First-principles data

DFT-r2SCAN run on monoclinic Ni2GeSi (space group P21) (remark: doubtful: it includes the strain energy of another functional's geometry) finished: E_f = -0.2 eV per atom
r2SCAN+SOC run on TaZrW2 (space group P2/m) (remark: doubtful: it includes the strain energy of another functional's geometry) finished: E_f = 0.1 eV per atom
DFT (LDA) run on cubic vacancy-ordered double perovskite rubidium hexaiodostannate (remark: doubtful: it includes the strain energy of another functional's geometry) finished: E_f = -1.2 eV per atom
SevenNet-0 (machine-learned potential) run on rhombohedral ZrSi4C2Ge3 (space group R3m) (remark: doubtful: it includes the strain energy of another functional's geometry) finished: E_f = 0.2 eV per atom
DFT-PBE run on orthorhombic PbAu2ZrSe4 (space group Imm2) finished: E_f = -0.4 eV per atom
optB88-vdW run on monoclinic AgAu3S2 (space group C2/m) (remark: doubtful: it includes the strain energy of another functional's geometry) finished: E_f = 0.0 eV per atom
DFT-PBE run on SnSSe, atomically thin sheet finished: E_f = 0.0 eV per atom
DFT-PBE run on GeC (space group I-4m2) (remark: doubtful: it includes the strain energy of another functional's geometry) finished: E_f = 0.9 eV per atom